Computed values

crystal & symmetry & theory & result \\
\hline
Sc$_{2}$AuGa$_{3}$ & P3m1, no. 156 & OFR2 & V/N 17.9 A^3/atom \\
MnCoAl & P4/nmm, no. 129 & PET-OMat-S (machine-learned potential) & frequency of the lowest Γ-point optical mode (negative values denote imaginary frequencies) 147.2 cm⁻¹ \\
NbV2Ga3 & C2/m & DFT-PBEsol & compression modulus 163 GPa \\
TaW$_{3}$Mo$_{2}$ & Cmm2, no. 35 & SOGGA & DOS near E$_{F}$ (about ±0.2 eV) 0.434 states/eV per atom \\